amorphous InGaZnO4 of low density (5.53 g/cm³), Zn atom (bonded to 5 O at 1.95 to 2.30 Å), defect-free, quenched sample 7; LAK on r2SCAN geometries (remark: such values missed their lab check; a learned potential made the glass); ⁶⁷Zn C_Q 25.3 MHz